formula & symmetry & system & functional & remark & result \\
\hline
tetragonal AlCa2O4 & #139 & Si at the Al position, 1 out of 5 & r²SCAN & - & lattice constant a 3.654 Å; lattice constant c 11.81 Å; mean distance from the doped site to its 6 nearest neighbours 1.779 Å; change in volume per atom -1.510 % \\
orthorhombic Pd2FeSe2 & #72 & - & r2SCAN-L & - & magnetic moment 0.1 μB per atom \\
orthorhombic BiIO4 & #29 & - & r2SCAN+D3(BJ) & - & formation energy -0.9 eV per atom \\
rhombohedral Al6InSb7 & #160 & neutral Al vacancy (site 6 of 6), 42-atom host supercell, chemical potentials taken from the elemental phases & r2SCAN+D3(BJ)-ATM & doubtful: it includes the strain energy of another functional's geometry & formation energy 3.1 eV \\
monoclinic Cu2Au5 & #15 & (001) surface, slab thickness = 3.6 Å & r2SCAN+SOC & doubtful: it includes the strain energy of another functional's geometry & surface energy 1.2 J/m² \\
tetragonal NiPd2CoMn4 & #139 & - & r²SCAN & - & density of states within about 0.4 eV of the Fermi level 0.274 states/eV per atom; spin polarisation near the Fermi level 7.01 %; largest spin moment on one atom 3.840 μB \\
tetragonal Bi2Sc2K2Se & #139 & neutral Se vacancy, calculated in a cell of 35 atoms & HISS & - & density of states within about 0.4 eV of the Fermi level 0.162 states/eV per atom \\
tetragonal uranium dibismuthide (UBi2) & #129 & (100) surface, slab thickness = 4.4 Å & GGA-PBEsol & not the ground state; doubtful & density of states within about 0.2 eV of the Fermi level 2.656 states/eV per atom \\
trigonal AlCo2Si2 & #164 & Ru at the Co position, 1 out of 12 & MS-B86bl & - & density of states within about 0.4 eV of the Fermi level 0.357 states/eV per atom \\
monoclinic Al6Ag6La & #12 & neutral Ag vacancy (site 1 of 3), calculated in a cell of 26 atoms & HSE & - & density of states within about 0.4 eV of the Fermi level 0.260 states/eV per atom \\
orthorhombic silver indium disulfide (AgInS2) & #31 & As at the S position (next to 1 Ag and 3 In), 1 out of 16 & GGA-PBEsol & - & substitution energy 0.7 eV \\
wurtzite-stannite SnHgAg2Se4 & - & vanadium at the Sn position, 1 out of 4 & GGA-PBEsol & - & net spin moment of the cell 0.925 μB; largest spin moment on one atom 0.907 μB \\
BaLaTe2 & R-3m & - & MACE-MPA-0 (machine-learned potential) & - & bulk modulus 42 GPa \\
ScPtAl & Pnma & (001) surface, 11.3 Å film & HSE & - & density of states within about 0.2 eV of the Fermi level 0.466 states/eV per atom \\
SrAg5In & - & (100) film, about 7 Å thick, with Hg for the outermost Ag & HSEsol+SOC & - & work function 4.1 eV \\
Li2TlMnBr6 & P-1 & neutral Br vacancy (site 2 of 3), 30-atom cell & WC & - & net spin moment of the cell 13 μB; largest spin moment on one atom 4.069 μB \\